We ran DFT-HSE06 on the tetragonal LaCo4B4 (001) surface (P42/n) (7.5 Å slab) and found that its work function Φ is 3.60 eV.
When the hexagonal SrAuP (11-20) surface (P63/mmc) (8.6 Å slab) is calculated with DFT-HSE06, the theoretical lowest direct band-gap energy E_dir is 1.000 eV.
We ran DFT-PBEsol on ZrTiAs2 (P-3m1) and found that its K0 is 129 GPa.
We ran HISS on the tetragonal Co3PdNi2 (110) surface (P4/mmm) (7.1 Å slab) (remark: doubtful: the cells may be in different spin or electronic states, so their differences needn't come from the stated change) and found that its net magnetic moment μ is 1.35 μ_B/atom.